trigonal magnesium zinc oxide Mg2ZnO3 (10-10) (space group P-3m1, trigonal), t_film = 7.8 Å
functional: DFT (PBE)
remark: doubtful: it includes the strain energy of another functional's geometry
surface energy σ: 2.83 J/m^2

trigonal Ti4Al2CN (10-10) (space group P-3m1, trigonal), t_film = 10.5 Å
functional: DFT (PBEsol)
remark: doubtful: it includes the strain energy of another functional's geometry
surface energy σ: 2.95 J/m^2

orthorhombic In3AsSb2 (0 1 0) (space group Imm2, orthorhombic), t_film = 6.8 Å
functional: MACE-MPA-0 (machine-learned potential)
surface energy σ: 0.38 J/m^2

orthorhombic intermetallic NbW (0 1 0) (space group Cmmm, orthorhombic), t_film = 6.7 Å
functional: DFT-LDA
surface energy σ: 3.14 J/m^2

rhombohedral ordered In0.5Ga0.5As0.5Sb0.5 (11-20) (space group R3m, rhombohedral), t_film = 8.8 Å
functional: LAK
remark: doubtful: it includes the strain energy of another functional's geometry
surface energy σ: 0.54 J/m^2

orthorhombic gallium aluminum antimonide GaAl2Sb3 (0 1 0) (space group Imm2, orthorhombic), t_film = 6.5 Å
functional: r2SCAN meta-GGA
remark: doubtful: it includes the strain energy of another functional's geometry
surface energy σ: 0.71 J/m^2

trigonal ordered MgS0.5Se0.5 (11-20) (space group P3m1, trigonal), t_film = 8.3 Å
functional: PET-OMat-S (machine-learned potential)
surface energy σ: 0.44 J/m^2

zinc-blende cadmium(II) sulfide (1 1 0), t_film = 4.2 Å
functional: DFT (PBE)
surface energy σ: 0.28 J/m^2

LiAlO2 (space group P41212), (001) surface, 7.8 Å film
functional: rigid-ion Morse (force field)
surface energy σ: 2.01 J/m^2

tetragonal intermetallic ScTaMnCo (1 1 0) (space group P4mm, tetragonal), t_film = 6.5 Å
functional: DFT (PBE)
remark: doubtful: it includes the strain energy of another functional's geometry
surface energy σ: 2.22 J/m^2

L11 NiCu (10-10), t_film = 5.7 Å
functional: PET-OMat-S (machine-learned potential)
surface energy σ: 2.08 J/m^2

trigonal strontium disilicide (11-20) (space group P-3m1, trigonal), t_film = 7.9 Å
functional: DFT (PBEsol)
surface energy σ: 0.73 J/m^2

CdSiCS (space group P3m1), (11-20) surface, 10.0 Å film
functional: RPBE+D3
remark: doubtful: it includes the strain energy of another functional's geometry
surface energy σ: 0.44 J/m^2

rhombohedral Pb4SnSe3Te2 (11-20) (space group R3m, rhombohedral), t_film = 6.7 Å
functional: DFT (PBE)
surface energy σ: 0.35 J/m^2

orthorhombic potassium sodium gold oxide KNa2AuO2 (0 0 1) (space group Pnnm, orthorhombic), t_film = 5.9 Å
functional: DFT (PBE)
surface energy σ: 0.62 J/m^2

Mo5As4 (space group I4/m), (110) surface, 13.7 Å film
functional: DFT (PBE)
surface energy σ: 0.95 J/m^2

rhombohedral Ti4CN3 (11-20) (space group R-3m, rhombohedral), t_film = 4.5 Å
functional: PET-OMat-S (machine-learned potential)
surface energy σ: 3.03 J/m^2

orthorhombic magnesium zinc mercury telluride MgZnHgTe3 (1 0 0) (space group Imm2, orthorhombic), t_film = 4.5 Å
functional: DFT (PBE)
remark: doubtful: it includes the strain energy of another functional's geometry
surface energy σ: 0.23 J/m^2

CrTaO4 (space group Cmmm), (100) surface, 13.0 Å film
functional: DFT (PBE)
surface energy σ: 1.42 J/m^2

monoclinic Cs4NF (0 1 0) (space group C2/m, monoclinic), t_film = 6.8 Å
functional: DFT (PBE)
surface energy σ: -0.14 J/m^2

cubic europium monosulfide (0 0 1) (space group Fm-3m, cubic), t_film = 5.7 Å
functional: DFT (PBE)
remark: doubtful: it includes the strain energy of another functional's geometry
surface energy σ: 0.44 J/m^2

trigonal cesium rubidium chloride Cs5RbCl6 (10-10) (space group P-3m1, trigonal), t_film = 4.2 Å
functional: DFT (PBEsol)
surface energy σ: 0.21 J/m^2

orthorhombic Cd3SSeTe (1 0 0) (space group Imm2, orthorhombic), t_film = 8.9 Å
functional: LAK
remark: doubtful: it includes the strain energy of another functional's geometry
surface energy σ: 0.36 J/m^2

rhombohedral AgCrSeTe (11-20) (space group R3m, rhombohedral), t_film = 8.6 Å
functional: vdW-DF-cx
remark: doubtful: it includes the strain energy of another functional's geometry
surface energy σ: 0.23 J/m^2

Ga4AlP5 (space group Imm2), (100) surface, 7.8 Å film
functional: PET-OMat-S (machine-learned potential)
surface energy σ: 0.77 J/m^2

hieratite (potassium silicofluoride), (1 1 0) facet, t_film = 8.8 Å
functional: DFT (PBE)
surface energy σ: 0.18 J/m^2

rhombohedral ordered Ga0.8Al0.2Sb (11-20) (space group R3m, rhombohedral), t_film = 6.6 Å
functional: r²SCAN+D3(BJ)
remark: doubtful: it includes the strain energy of another functional's geometry
surface energy σ: 0.71 J/m^2

gallium(III) antimonide (1 1 0), t_film = 17.3 Å
functional: DFT-LDA
surface energy σ: 0.66 J/m^2

niobium metal (1 1 0), t_film = 7.0 Å
functional: revPBE
remark: doubtful: it includes the strain energy of another functional's geometry
surface energy σ: 2.01 J/m^2
expt.: Nb (Im-3m): mean surface energy 2.1 J/m² (high temperature, printed temperature unit doubtful)

wurtzite magnesium telluride (10-10), t_film = 15.8 Å
functional: PBE+D3(BJ)
surface energy σ: 0.48 J/m^2

rhombohedral cadmium tin diphosphide (11-20) (space group R3m, rhombohedral), t_film = 6.2 Å
functional: MACE-MPA-0 (machine-learned potential)
surface energy σ: 0.46 J/m^2

monoclinic tantalum niobium carbide Ta2NbC3 (1 0 0) (space group C2/m, monoclinic), t_film = 20.0 Å
functional: optB88-vdW
remark: doubtful: it includes the strain energy of another functional's geometry
surface energy σ: 1.76 J/m^2